zinc-blende InP [F-43m, No. 216], sodium atom occupying an indium lattice site, charge state -2, free-carrier scattering neglected, defect concentration 1 × 10²⁰ cm⁻³ / HSE06 (partly with r2SCAN force constants) + T-matrix and Boltzmann transport (remark: the same calculation in r2SCAN missed its lab check on dopants that give free carriers; the defect's scattering is probably a little low) / average rate of phonon scattering by defects at 0.5 THz: 0.17 ns⁻¹ / average rate of phonon scattering by defects at 1 THz: 4.0 ns⁻¹ / average rate of phonon scattering by defects at 1.5 THz: 53 ns⁻¹ / average rate of phonon scattering by defects at 2 THz: 71 ns⁻¹ / average rate of phonon scattering by defects at 3 THz: 44 ns⁻¹
wurtzite ZnO [P6$_3$mc, No. 186], niobium atom occupying a zinc lattice site, charge state +3, free-carrier scattering neglected, defect concentration 1 × 10²⁰ cm⁻³ / r2SCAN + T-matrix and Boltzmann transport (remark: this method missed its lab check on dopants that give free carriers; the defect's scattering is probably a little low; the change in the bonds probably reaches beyond the atoms calculated; the longest shear waves are probably too slow) / average rate of phonon scattering by defects at 0.5 THz: 0.53 ns⁻¹ / average rate of phonon scattering by defects at 1 THz: 5.4 ns⁻¹
3C-SiC, erbium atom occupying a carbon lattice site, charge state +3, off-site Er (interstitial–vacancy-like), free-carrier scattering neglected, defect concentration 1×10²⁰ cm⁻³ / r2SCAN + T-matrix and Boltzmann transport (remark: this method missed its lab check on dopants that give free carriers; the defect's scattering is probably a little low) / average rate of phonon scattering by defects at 2 THz: 41 ns⁻¹ / average rate of phonon scattering by defects at 3 THz: 54 ns⁻¹ / average rate of phonon scattering by defects at 4 THz: 290 ns⁻¹ / average rate of phonon scattering by defects at 6 THz: 84 ns⁻¹ / average rate of phonon scattering by defects at 8 THz: 220 ns⁻¹ / average rate of phonon scattering by defects at 12 THz: 180 ns⁻¹
BN [F-43m], C on B's site, charge +1, no free-carrier scattering, 1e20 defects/cm³ / HSE06 (partly with r2SCAN force constants) + T-matrix and Boltzmann transport (remark: the same calculation in r2SCAN missed its lab check on dopants that give free carriers; the defect's scattering is probably a little low) / average rate of phonon scattering by defects at 3 THz: 0.0031 ns⁻¹ / average rate of phonon scattering by defects at 4 THz: 0.011 ns⁻¹ / average rate of phonon scattering by defects at 6 THz: 0.068 ns⁻¹ / average rate of phonon scattering by defects at 8 THz: 0.24 ns⁻¹ / average rate of phonon scattering by defects at 12 THz: 1.6 ns⁻¹ / average rate of phonon scattering by defects at 16 THz: 6.6 ns⁻¹
C [Fd-3m], N on C's site, charge +1, no free-carrier scattering, 1e20 defects/cm³ / HSE06 (partly with r2SCAN force constants) + T-matrix and Boltzmann transport (remark: the same calculation in r2SCAN missed its lab check on dopants that give free carriers) / average rate of phonon scattering by defects at 4 THz: 0.0045 ns⁻¹ / average rate of phonon scattering by defects at 6 THz: 0.024 ns⁻¹ / average rate of phonon scattering by defects at 8 THz: 0.082 ns⁻¹ / average rate of phonon scattering by defects at 12 THz: 0.48 ns⁻¹ / average rate of phonon scattering by defects at 16 THz: 2.4 ns⁻¹ / average rate of phonon scattering by defects at 24 THz: 12 ns⁻¹
β-Ga$_2$O$_3$, tantalum atom occupying a gallium lattice site, Ga_oct site, charge state +2, n$_{def}$ = 1 × 10²⁰ cm⁻³, scattering by free carriers not included / HSE06 (partly with r2SCAN force constants) + T-matrix and Boltzmann transport (remark: the same calculation in r2SCAN missed its lab check on dopants that give free carriers; the defect's scattering is probably a little low) / average rate of phonon scattering by defects at 1.5 THz: 8.2 ns⁻¹ / average rate of phonon scattering by defects at 2 THz: 70 ns⁻¹ / average rate of phonon scattering by defects at 3 THz: 180 ns⁻¹ / average rate of phonon scattering by defects at 4 THz: 100 ns⁻¹ / average rate of phonon scattering by defects at 6 THz: 86 ns⁻¹
zinc-blende GaP [F-43m], Mo on Ga's site, charge +1, 2 unpaired electrons, no free-carrier scattering, 1e20 defects/cm³ / HSE06 (partly with r2SCAN force constants) + T-matrix and Boltzmann transport (remark: the same calculation in r2SCAN missed its lab check on dopants that give free carriers; the defect's scattering is probably a little low; leaves out scattering by the defect's spin or reorientation; from a small supercell, whose images affect the defect strongly) / average rate of phonon scattering by defects at 0.5 THz: 0.0074 ns⁻¹ / average rate of phonon scattering by defects at 1 THz: 0.13 ns⁻¹ / average rate of phonon scattering by defects at 1.5 THz: 0.84 ns⁻¹ / average rate of phonon scattering by defects at 2 THz: 3.8 ns⁻¹ / average rate of phonon scattering by defects at 3 THz: 45 ns⁻¹
alpha-BeO, V_O, charge q = 0, n$_{def}$ = 1×10²⁰ cm⁻³ / PBEsol (partly with r2SCAN force constants) + T-matrix and Boltzmann transport (remark: the same calculation in r2SCAN missed its lab check; a lower structure may have been missed; this charge state may not be the stable one) / average rate of phonon scattering by defects at 3 THz: 0.36 ns⁻¹ / average rate of phonon scattering by defects at 4 THz: 1.1 ns⁻¹ / average rate of phonon scattering by defects at 6 THz: 6.1 ns⁻¹ / average rate of phonon scattering by defects at 8 THz: 21 ns⁻¹ / average rate of phonon scattering by defects at 12 THz: 67 ns⁻¹ / average rate of phonon scattering by defects at 16 THz: 78 ns⁻¹
zinc-blende BP, tungsten atom occupying a boron lattice site, charge state -1, free-carrier scattering neglected, defect concentration 1 × 10²⁰ cm⁻³ / r2SCAN + T-matrix and Boltzmann transport (remark: this method missed its lab check on dopants that give free carriers) / average rate of phonon scattering by defects at 1.5 THz: 1.8 ns⁻¹ / average rate of phonon scattering by defects at 2 THz: 8.9 ns⁻¹ / average rate of phonon scattering by defects at 3 THz: 600 ns⁻¹ / average rate of phonon scattering by defects at 4 THz: 190 ns⁻¹ / average rate of phonon scattering by defects at 6 THz: 83 ns⁻¹ / average rate of phonon scattering by defects at 8 THz: 160 ns⁻¹
α-Al$_2$O$_3$, phosphorus in an interstitial position, charge state +3, free-carrier scattering neglected, defect concentration 1 × 10²⁰ cm⁻³ / HSE06 (partly with r2SCAN force constants) + T-matrix and Boltzmann transport (remark: the same calculation in r2SCAN missed its lab check on dopants that give free carriers; the defect's scattering is probably a little low) / average rate of phonon scattering by defects at 2 THz: 1.9 ns⁻¹ / average rate of phonon scattering by defects at 3 THz: 11 ns⁻¹ / average rate of phonon scattering by defects at 4 THz: 46 ns⁻¹ / average rate of phonon scattering by defects at 6 THz: 410 ns⁻¹ / average rate of phonon scattering by defects at 8 THz: 330 ns⁻¹ / average rate of phonon scattering by defects at 12 THz: 280 ns⁻¹
wurtzite AlN, phosphorus atom occupying a nitrogen lattice site, 1 × 10²⁰ cm⁻³ defects in the +1 charge state, 1 unpaired electron each, excluding scattering by free carriers / HSE06 (partly with r2SCAN force constants) + T-matrix and Boltzmann transport (remark: the same calculation in r2SCAN missed its lab check on dopants that give free carriers; the defect's scattering is probably a little low; leaves out scattering by the defect's spin or reorientation) / average rate of phonon scattering by defects at 2 THz: 3.2 ns⁻¹ / average rate of phonon scattering by defects at 3 THz: 23 ns⁻¹ / average rate of phonon scattering by defects at 4 THz: 220 ns⁻¹ / average rate of phonon scattering by defects at 6 THz: 240 ns⁻¹ / average rate of phonon scattering by defects at 8 THz: 160 ns⁻¹ / average rate of phonon scattering by defects at 12 THz: 130 ns⁻¹
zinc indium gallium oxide ZnInGaO$_4$ [R3m, No. 160], antimony atom occupying a zinc lattice site, modeled as ordered, q = +1 defects at 1E20/cm³, no phonon scattering by electrons or holes / HSE06 (partly with r2SCAN force constants) + T-matrix and Boltzmann transport (remark: the same calculation in r2SCAN missed its lab check on dopants that give free carriers; the defect's scattering is probably a little low; the real, disordered material conducts heat much less well) / average rate of phonon scattering by defects at 0.5 THz: 0.65 ns⁻¹ / average rate of phonon scattering by defects at 1 THz: 22 ns⁻¹ / average rate of phonon scattering by defects at 1.5 THz: 350 ns⁻¹ / average rate of phonon scattering by defects at 2 THz: 150 ns⁻¹ / average rate of phonon scattering by defects at 3 THz: 62 ns⁻¹ / average rate of phonon scattering by defects at 4 THz: 71 ns⁻¹
diamond cubic Si [Fd-3m, No. 227], selenium at a substitutional site, 1 × 10²⁰ cm⁻³ defects in the +1 charge state, 1 unpaired electron each, excluding scattering by free carriers / HSE06 (partly with r2SCAN force constants) + T-matrix and Boltzmann transport (remark: the same calculation in r2SCAN missed its lab check on dopants that give free carriers; leaves out scattering by the defect's spin or reorientation; from a small supercell, whose images affect the defect strongly) / average rate of phonon scattering by defects at 1 THz: 0.32 ns⁻¹ / average rate of phonon scattering by defects at 1.5 THz: 1.9 ns⁻¹ / average rate of phonon scattering by defects at 2 THz: 8.5 ns⁻¹ / average rate of phonon scattering by defects at 3 THz: 230 ns⁻¹ / average rate of phonon scattering by defects at 4 THz: 150 ns⁻¹ / average rate of phonon scattering by defects at 6 THz: 140 ns⁻¹
magnesium oxide MgO [Fm-3m, No. 225], boron atom occupying an oxygen lattice site, charge state +3, off-site B (interstitial–vacancy-like), free-carrier scattering neglected, defect concentration 1×10²⁰ cm⁻³ / r2SCAN + T-matrix and Boltzmann transport (remark: this method missed its lab check on dopants that give free carriers; the defect's scattering is probably a little low) / average rate of phonon scattering by defects at 2 THz: 8.8 ns⁻¹ / average rate of phonon scattering by defects at 3 THz: 44 ns⁻¹ / average rate of phonon scattering by defects at 4 THz: 130 ns⁻¹ / average rate of phonon scattering by defects at 6 THz: 250 ns⁻¹ / average rate of phonon scattering by defects at 8 THz: 230 ns⁻¹ / average rate of phonon scattering by defects at 12 THz: 270 ns⁻¹
zinc-blende AlAs, zinc atom occupying an aluminum lattice site, charge state -1, free-carrier scattering neglected, defect concentration 1 × 10²⁰ cm⁻³ / HSE06 (partly with r2SCAN force constants) + T-matrix and Boltzmann transport (remark: the same calculation in r2SCAN missed its lab check on dopants that give free carriers; the defect's scattering is probably a little low) / average rate of phonon scattering by defects at 0.5 THz: 0.0065 ns⁻¹ / average rate of phonon scattering by defects at 1 THz: 0.15 ns⁻¹ / average rate of phonon scattering by defects at 1.5 THz: 1.6 ns⁻¹ / average rate of phonon scattering by defects at 2 THz: 26 ns⁻¹ / average rate of phonon scattering by defects at 3 THz: 49 ns⁻¹ / average rate of phonon scattering by defects at 4 THz: 38 ns⁻¹
Ge-I, gallium at a substitutional site, charge state -1, free-carrier scattering neglected, defect concentration 1 × 10²⁰ cm⁻³ / PBEsol (partly with r2SCAN force constants) + T-matrix and Boltzmann transport (remark: the same calculation in r2SCAN missed its lab check on dopants that give free carriers; the host's gap nearly or wholly closes in this functional) / average rate of phonon scattering by defects at 0.5 THz: 0.0047 ns⁻¹ / average rate of phonon scattering by defects at 1 THz: 0.084 ns⁻¹ / average rate of phonon scattering by defects at 1.5 THz: 0.85 ns⁻¹ / average rate of phonon scattering by defects at 2 THz: 9.7 ns⁻¹ / average rate of phonon scattering by defects at 3 THz: 10 ns⁻¹ / average rate of phonon scattering by defects at 4 THz: 0.42 ns⁻¹
zinc-blende GaAs [F-43m], P on As's site, neutral, 1e20 defects/cm³ / r2SCAN + T-matrix and Boltzmann transport (remark: this method missed its lab check) / average rate of phonon scattering by defects at 0.5 THz: 0.0046 ns⁻¹ / average rate of phonon scattering by defects at 1 THz: 0.082 ns⁻¹ / average rate of phonon scattering by defects at 1.5 THz: 0.55 ns⁻¹ / average rate of phonon scattering by defects at 2 THz: 3.8 ns⁻¹ / average rate of phonon scattering by defects at 3 THz: 22 ns⁻¹ / average rate of phonon scattering by defects at 4 THz: 4.0 ns⁻¹
aluminum antimonide AlSb [F-43m, No. 216], germanium atom occupying an aluminum lattice site, charge state +1, free-carrier scattering neglected, defect concentration 1 × 10²⁰ cm⁻³ / PBEsol (partly with r2SCAN force constants) + T-matrix and Boltzmann transport (remark: the same calculation in r2SCAN missed its lab check on dopants that give free carriers; the defect's scattering is probably a little low) / average rate of phonon scattering by defects at 0.5 THz: 0.016 ns⁻¹ / average rate of phonon scattering by defects at 1 THz: 0.39 ns⁻¹ / average rate of phonon scattering by defects at 1.5 THz: 6.2 ns⁻¹ / average rate of phonon scattering by defects at 2 THz: 21 ns⁻¹ / average rate of phonon scattering by defects at 3 THz: 5.9 ns⁻¹
zinc-blende GeSi, manganese atom occupying a germanium lattice site, ordered structure, neutral charge state, 3 unpaired electrons, defect concentration 1×10²⁰ cm⁻³ / PBEsol (partly with r2SCAN force constants) + T-matrix and Boltzmann transport (remark: the same calculation in r2SCAN missed its lab check; leaves out scattering by the defect's spin or reorientation; rough, as its electronic state depends on the k-points; the real, disordered material conducts heat much less well) / average rate of phonon scattering by defects at 0.5 THz: 0.86 ns⁻¹ / average rate of phonon scattering by defects at 1 THz: 48 ns⁻¹ / average rate of phonon scattering by defects at 1.5 THz: 300 ns⁻¹ / average rate of phonon scattering by defects at 2 THz: 72 ns⁻¹ / average rate of phonon scattering by defects at 3 THz: 83 ns⁻¹ / average rate of phonon scattering by defects at 4 THz: 77 ns⁻¹
beta-Si$_3$N$_4$, sodium atom occupying a silicon lattice site, charge state -3, free-carrier scattering neglected, defect concentration 1 × 10²⁰ cm⁻³ / r2SCAN + T-matrix and Boltzmann transport (remark: this method missed its lab check on dopants that give free carriers; the defect's scattering is probably a little low; this method makes the pure crystal's conductivity far too high) / average rate of phonon scattering by defects at 2 THz: 4.1 ns⁻¹ / average rate of phonon scattering by defects at 3 THz: 66 ns⁻¹ / average rate of phonon scattering by defects at 4 THz: 230 ns⁻¹ / average rate of phonon scattering by defects at 6 THz: 300 ns⁻¹ / average rate of phonon scattering by defects at 8 THz: 220 ns⁻¹ / average rate of phonon scattering by defects at 12 THz: 170 ns⁻¹
bixbyite In2O3 [Ia-3], vacancy on O's site, charge +2, no free-carrier scattering, 1e20 defects/cm³ / PBEsol (partly with r2SCAN force constants) + T-matrix and Boltzmann transport (remark: the same calculation in r2SCAN missed its lab check on dopants that give free carriers; the defect's scattering is probably a little low; the change in the bonds probably reaches beyond the atoms calculated; a lower structure may have been missed; this charge state may not be the stable one) / average rate of phonon scattering by defects at 0.5 THz: 0.042 ns⁻¹ / average rate of phonon scattering by defects at 1 THz: 0.71 ns⁻¹ / average rate of phonon scattering by defects at 1.5 THz: 3.8 ns⁻¹ / average rate of phonon scattering by defects at 2 THz: 14 ns⁻¹ / average rate of phonon scattering by defects at 3 THz: 67 ns⁻¹ / average rate of phonon scattering by defects at 4 THz: 59 ns⁻¹